Simulation summary

[RPBE-D3//r2SCAN+rVV10] EtOH adsorbed on Si(100)-(2×1), with one F on each dimer atom, non-dissociative adsorption, θ = 0.85 nm⁻² (remark: not checked against measurements): electronic adsorption energy ΔE_ads, exothermic negative = -0.45 eV
[ωB97M-V//r2SCAN+rVV10] acetylacetone (enol) adsorbed on amorphous Al2O3 with 7.2 F per nm², non-dissociative adsorption, θ = 0.90 nm⁻² (remark: not checked against measurements; one small patch, and a learned potential made the glass; the surface is metastable, as it has a lower form): electronic adsorption energy ΔE_ads, exothermic negative = -2.03 eV
[rev-vdW-DF2//r2SCAN+rVV10] iPrOH adsorbed on α-cristobalite SiO2(101) with 2.4 OSiMe3 and 2.4 OH per nm², non-dissociative adsorption, θ = 0.61 nm⁻² (remark: not checked against measurements; one of several forms of this termination): electronic adsorption energy ΔE_ads, exothermic negative = -0.75 eV
[CCSD(T)-corrected RPA+rSE//r2SCAN+rVV10] NH3 on 4H-SiC(000-1) terminated by one H atom per surface C atom, non-dissociative adsorption, θ = 1.02 nm⁻² (remark: not checked against measurements): electronic adsorption energy ΔE_ads, exothermic negative = -0.11 eV
[RPBE//rev-vdW-DF2] N(CH3)3/Ru(0001) adsorption system (remark: the same calculation in rev-vdW-DF2 missed its lab check): adsorbate binding energy (negative = attractive) = -0.08 eV, E_f [CH4(g)/NH3(g)/H2(g) reference] = 3.09 eV
[rev-vdW-DF2] Ta(OEt)5 adsorbed on bare Cu(111), non-dissociative adsorption, θ = 0.67 nm⁻² (remark: the same calculation in r2SCAN+rVV10 missed its lab check; counts from the monomer, though the vapour can be largely dimers): electronic adsorption energy ΔE_ads, exothermic negative = -1.29 eV
[optB88-vdW//rev-vdW-DF2] CH3 adsorbed on Rh(111) already carrying 4.0 CHC adsorbates per square nanometre, surface cell area 1.01 nm² (remark: the same calculation in rev-vdW-DF2 missed its lab check on clean surfaces; the surface itself rearranges; the layer rearranges into a lower form than its reference): adsorbate binding energy (negative = attractive) = -1.96 eV, ΔΔE_ads vs. clean surface (positive = weaker binding) = 0.03 eV
[r2SCAN+rVV10] AlMe2Cl adsorbed on bare TiN(111), ending in Ti, non-dissociative adsorption, θ = 1.08 nm⁻² (remark: this method missed its lab check; the slab's magnetism is unchecked; the slab's magnetism is probably much exaggerated; counts from the monomer, though the vapour can be largely dimers; at best metastable, as a reacted form is lower in r2SCAN+rVV10): electronic adsorption energy ΔE_ads, exothermic negative = -2.89 eV